First-principles data

At the optB88-vdW//rev-vdW-DF2 level, the dissociation of adsorbed RhCl₃ into adsorbed RhCl₂ and Cl on the Al/Rh-terminated RhAl(110) surface (remark: this method puts whole depositions too far uphill) shows a Δ_rE for separately adsorbed species of -0.92 eV.
At the optB88-vdW//rev-vdW-DF2 level, the reaction Mo(Cp)* → Mo* + (Cp)* on Mo(321) (remark: this method puts whole depositions too far uphill) shows a Δ_rE for separately adsorbed species of -0.34 eV.
According to HSE06-D3(BJ)//r2SCAN+rVV10, the etch step (*N)2(*NH)Si(NH2) + HF(g) → (*N)2SiF(NH2)···*NH2 (HF adding across the Si-N back bond (to *NH)) on amorphous Si3N4 with 4.3 NH2 and 4.3 NH per nm² (at the Si that starts bonded to N at 1.71, N at 1.71, N at 1.81 and N at 1.85 Å, 1.16 nm² cell) (remark: not checked against measurements; its edge-sharing tetrahedra may be unusually reactive; one patch of a glass that a learned potential made; one site of one small amorphous model; other bonds change too; the surface is metastable, as it has a lower form) has a ΔE (separated reactants → product) of -2.67 eV.
According to r2SCAN+rVV10//rev-vdW-DF2, the reaction Al(CH3)Cl* → Al(CH3)* + Cl* on Ru(0001) (remark: this method puts whole depositions too far uphill) has a Δ_rE for separately adsorbed species of -0.46 eV.
At the ωB97M-V//r2SCAN+rVV10 level, the reaction Ge2H6 → GeH2(GeH3)* + H* (opening one of the surface's Si-O bonds) on dried a-SiO₂ substrate with strained Si exposed at the surface and free OH at 1.4 groups/nm² (cell footprint 1.45 nm²) (remark: not checked against measurements; one patch of a glass that a learned potential made; the slab has a lower form) shows an E(adsorbed products) − E(separated reactants) of -1.11 eV.